Compound; Space group; Case; Method; Shortest B-Si distance [Å]; Shortest B-Ru distance [Å]; Distance of B from the nearest ideal Si site (a vacated one) [Å]; Distance of B from the nearest vacated Ru site [Å]
cubic RuSi; #221; boron trapped by the ruthenium vacancy, B coordinated by 2 Si and 4 Ru, host Si displaced from the lattice sites; r2SCAN; 1.93; 2.09; 1.24; 3.4